First-principles data

Task: estimate the hybrid DFT (HSE06) result for triclinic W₆CoRh₅ [P1, #1].
Answer: average DOS within approximately ±0.4 eV of the Fermi level 0.612 states/eV per atom

Q: What does hybrid DFT (HSE06) give for orthorhombic Nb₃WMo₂ [Cmmm, #65]?
A: The average DOS within approximately ±0.4 eV of the Fermi level is 0.602 states/eV per atom.

Q: What does hybrid DFT (HSE06) give for a magnesium substitutional on nickel (Mg_Ni) in tetragonal CaNiN [P4₂/mmc, #131] (1 of 8 replaced)?
A: The average DOS within approximately ±0.4 eV of the Fermi level is 0.107 states/eV per atom, the spin polarization ratio near the Fermi energy is -90.28 % and the maximum local spin moment is 1.001 Bohr magnetons.

Q: What does r2SCAN+rVV10+SOC give for Hf2TaS4Se2 [P-3m1]?
A: The average DOS within approximately ±0.4 eV of the Fermi level is 0.256 states/eV per atom.

Q: What does hybrid DFT (HSE06) give for Ti substituting for Ca in Ca2CoC [I-42d] (1 in 12)?
A: The average DOS within approximately ±0.4 eV of the Fermi level is 0.444 states/eV per atom.

Q: What does DFT (PBEsol) give for a calcium substitutional on magnesium (Ca_Mg) in tetragonal MgTiZn₆ [P4/mmm, #123] (1 of 4 replaced)?
A: The average DOS within approximately ±0.4 eV of the Fermi level is 0.587 states/eV per atom.

Q: What does r2SCAN+SOC give for a zinc substitutional on magnesium (Zn_Mg) in monoclinic BaCaMg [C2/m, #12] (1 of 12 replaced) (remark: doubtful: the average over energy may be far from the value at the Fermi level itself, and can even change the other way)?
A: The average DOS within approximately ±0.4 eV of the Fermi level is 1.160 states/eV per atom.

Q: What does DFT (LDA) give for a germanium substitutional on silicon (Ge_Si) in cubic FeSi [Pm3̄m, #221] (1 of 16 replaced)?
A: The average DOS within approximately ±0.4 eV of the Fermi level is 0.508 states/eV per atom.

Q: What does TM give for Hf3Co6B3Si2Ge [Fmm2]?
A: The average DOS within approximately ±0.4 eV of the Fermi level is 0.475 states/eV per atom.

Task: estimate the DFT (r2SCAN) result for tetragonal ScFe₄As₂ [P4₂/mnm, #136].
Answer: average DOS within approximately ±0.4 eV of the Fermi level 0.520 states/eV per atom, spin polarization ratio near the Fermi energy -51.58 % and maximum local spin moment 2.723 Bohr magnetons

Q: What does DFT (r2SCAN) give for an aluminum substitutional on gallium (Al_Ga) in rhombohedral Sr₂RuGa [R3m, #160] (25% Al doping)?
A: The average DOS within approximately ±0.4 eV of the Fermi level is 0.642 states/eV per atom.

Task: estimate the DFT (r2SCAN) result for a neutral Sc vacancy in ScRuGa [P-62m] (27-atom cell).
Answer: average DOS within approximately ±0.4 eV of the Fermi level 0.527 states/eV per atom